First-principles data

* Fm-3m Ag(111) on I41/amd BaCu2O2(100): r2SCAN+rVV10 with HSE06 band edges (remark: this method failed a lab check: a barrier's change between two metals on one substrate) barrier height Φ_Bn 1.30 eV, barrier height Φ_Bp 1.29 eV
* monolayer PdS2 on Au(111): r2SCAN+rVV10 with HSE06 band edges (remark: this method failed a lab check: a barrier's change between two contacts, against spectra) barrier height Φ_Bn 0.580 eV, barrier height Φ_Bp 1.66 eV
* Fm-3m Pt(100) on Cmc21 Rb2Se3(010): r2SCAN+rVV10 with HSE06 band edges (remark: this method failed a lab check: a barrier's change between two metals on one substrate) barrier height Φ_Bn 0.278 eV, barrier height Φ_Bp 1.27 eV
* Co2Si(100) (Pnma)/CeO2(111) (Fm-3m) contact: r2SCAN+rVV10 with HSE06 band edges (remark: this method failed a lab check: a barrier's change between two metals on one substrate) barrier height Φ_Bn 0.740 eV, barrier height Φ_Bp 2.74 eV
* GeSe monolayer/Ti2CCl2 interface: r2SCAN+rVV10 with HSE06 band edges (remark: this method failed a lab check: a barrier's change between two contacts, against spectra) barrier height Φ_Bn 1.38 eV, barrier height Φ_Bp 0.493 eV
* NbAs2(001) (C2/m)/LaYO3(100) (Pnma) contact: r2SCAN+rVV10 with HSE06 band edges (remark: this method failed a lab check: a barrier's change between two metals on one substrate) barrier height Φ_Bn 2.12 eV, barrier height Φ_Bp 4.24 eV
* Al(111) (Fm-3m)/Ge2Sb2Te5(0001) (P-3m1) contact: r2SCAN+rVV10 with HSE06 band edges (remark: this method failed a lab check: a barrier's change between two metals on one substrate) barrier height Φ_Bn 0.00136 eV, barrier height Φ_Bp 0.331 eV
* Sb(0001) coating on fluorite-type PbF2(111): r2SCAN+rVV10 with HSE06 band edges barrier height Φ_Bn 2.19 eV
* Cr(110) coating on X1 oxyorthosilicate-type La2SiO5(−101): r2SCAN+rVV10 with HSE06 band edges barrier height Φ_Bn 2.05 eV
* MoSe2 monolayer/NiSi2(111) interface: r2SCAN+rVV10 with HSE06 band edges (remark: this method failed a lab check: a barrier's change between two contacts, against spectra) barrier height Φ_Bn 0.710 eV, barrier height Φ_Bp 1.09 eV
* MgPd(111) (Pm-3m)/Cu2HgSiSe4(010) (Pmn2_1) contact: r2SCAN+rVV10 with HSE06 band edges (remark: this method failed a lab check: a barrier's change between two metals on one substrate) barrier height Φ_Bn 0.0615 eV, barrier height Φ_Bp 0.978 eV
* Nb(100) (Im-3m)/Ca4As2O(001) (I4/mmm) contact: r2SCAN+rVV10 with HSE06 band edges (remark: this method failed a lab check: a barrier's change between two metals on one substrate) barrier height Φ_Bn -0.0852 eV, barrier height Φ_Bp 1.94 eV